Computed values

With r2SCAN+rVV10, we obtain for GeSi5 in #119 a shear modulus of 67 GPa and a Young's modulus of 162 GPa.
Calculations on tristrontium tungstate (Sr3WO6) in #78 with r2SCAN+U yield a shear modulus of 50 GPa and a Young's modulus of 129 GPa.